DFT results

| Formula | Space group | System | Theory | CRTA Seebeck coefficient α at an n-type carrier density of 10²⁰ cm⁻³ and 300 K [μV/K] | p-type Seebeck coefficient S (CRTA, p = 10²⁰ cm⁻³, T = 300 K) [μV/K] |
|---|---|---|---|---|---|
| rhombohedral Zn4KP3 | R-3m | temperature: 300, doping: 20 | a constant relaxation time in r2SCAN | -203 | 132 |